B3LYP-D4/C-PCM with no outer waters run on aqueous [TeO₂(OH)]⁻ ion, trigonal pyramidal, spin multiplicity 1 finished: length of the terminal Te–oxo bond = 1.869 angstrom, bond length R(Te–OH) = 2.035 angstrom